First-principles data

With GGA-PBEsol, we obtain for Sc₅SiSe₄S (#12) an average DOS within approximately ±0.4 eV of the Fermi level of 0.234 states/eV per atom and a mixing enthalpy with respect to C2/m Sc₅SiSe₅ and C2/m Sc₅SiS₅ of 4.710 meV per atom.

Calculations on a niobium-for-tin substitution in SrLa₂SnO₆ (#14) (1/4 substitution) with HSE yield a calculated widest gap in the density of states around E_F of 2.224 eV, a calculated E_gap (HOMO-LUMO) of 1.519 eV, a total spin magnetic moment of the cell of 1 μ_B and a largest local spin magnetic moment μ_spin of 0.506 μ_B.

Calculations on Ti₃GaCN (#164) with HSE12s yield an average DOS within approximately ±0.4 eV of the Fermi level of 0.338 states/eV per atom.

Calculations on NaBGeO₄ (100) (#82) (slab thickness = 4.8 Å) with HSE yield an average nearest-neighbor distance of 1.617 Å, a separation of the film's two opposite outermost atomic planes of 3.686 Å and a minimum interatomic distance of 1.438 Å.

With HSE06+D3(BJ), we obtain for the neutral antimony vacancy (site 2 of 3) in Sb₃AsTe₃ (#12) (42-atom simulation cell) an average DOS within approximately ±0.4 eV of the Fermi level of 0.261 states/eV per atom.

Calculations on ZrMoO₄ (110) (#141) (slab thickness = 8.8 Å) with GGA-PBEsol yield a largest local spin magnetic moment μ_spin of 1.355 μ_B.

Calculations on LiSrAs (010) (#62) (slab thickness = 4.5 Å) with HSE yield a calculated minimum direct band gap of 1.041 eV.

With HSE, we obtain for an indium-for-lead substitution (site 1 of 4) in ordered Pb₂SnSe₂.₅Te₀.₅ (#156) (1/12 substitution) a calculated E_gap (HOMO-LUMO) of 0.000 eV.

With r²SCAN, we obtain for Pt8Ag3PdGe4 (Cm) a ρ_calc of 14.91 g/cm3, an average nearest-neighbor distance of 2.498 Å, a cell length a of 8.113 Å, a unit-cell edge length b of 8.024 Å, a c lattice constant of 7.808 Å and a β angle of the conventional unit cell of 91.13 degrees.

With HSE, we obtain for P substituting for N (site 2 of 5) in Zr5Ti3N8 (P4/mmm) (12.5% P) an average DOS within approximately ±0.4 eV of the Fermi level of 0.329 states/eV per atom.

Calculations on a sodium-for-strontium substitution in SrAuSbSe₃ (#11) (1/4 substitution) with MACE-MPA-0 (machine-learned potential) yield a substitution energy E_sub of 2.12 eV.

With GGA-PBEsol, we obtain for IrBi₂ (#12) an average DOS within approximately ±0.2 eV of the Fermi level of 0.505 states/eV per atom.

Calculations on BaAg₄As₂ (#136) with GGA-PBEsol yield an average DOS within approximately ±0.4 eV of the Fermi level of 0.260 states/eV per atom.

With r2SCAN+SOC, we obtain for a platinum-for-gold substitution in BaAu₄Bi (#216) (1/16 substitution) an average DOS within approximately ±0.4 eV of the Fermi level of 0.353 states/eV per atom.

With PBE0@PBE, we obtain for the (100) surface of Pb2SSe (Pmn21) (8.6 Å film) a conduction band minimum below the vacuum level of 2.94 eV.

With SOGGA, we obtain for TaNb₂Si₂ (100) (#127) (slab thickness = 13.4 Å) an average DOS within approximately ±0.2 eV of the Fermi level of 0.573 states/eV per atom.

Calculations on Co5Ag2Cu (P3m1) with MACE-MPA-0 (machine-learned potential) yield a Voigt–Reuss–Hill shear modulus of 53.50 GPa, an E_VRH of 142.5 GPa, a C11 of 252.4 GPa, a C12 of 132.2 GPa, a C13 of 72.31 GPa and a C33 of 226.1 GPa.

With MS-B86bl, we obtain for the (110) surface of TiAgAl2 (P4mm) (10.5 Å film) an average DOS within approximately ±0.2 eV of the Fermi level of 0.582 states/eV per atom.

With r²SCAN, we obtain for Sb substituting for Cu in Cu3N (Pm-3m) (1 in 24) a cell length a of 3.810 Å, a mean distance between the dopant and its 2 nearest neighbours of 2.676 Å and a volume change per atom of 1.623 %.

With GGA-PBEsol, we obtain for a cadmium-for-copper substitution in CuInSi₂O₆ (#146) (1/4 substitution) a substitution energy E_sub of 0.34 eV.

Calculations on Sc₂VAlO₆ (#146) with HSEsol (remark: doubtful) yield a calculated widest gap in the density of states around E_F of 2.833 eV.

Calculations on Mg2CdHgSe4 (P3m1) with HSEsol yield a calculated bandgap energy of 1.29 eV.

With PBEsol+SOC, we obtain for ordered MgCo₂As₀.₅P₁.₅ (#38) a calculated bandgap energy of 0.00 eV.

With GGA-PBEsol, we obtain for YScTe (#129) a lowest zone-center optical phonon frequency (negative if imaginary) of 84.65 1/cm.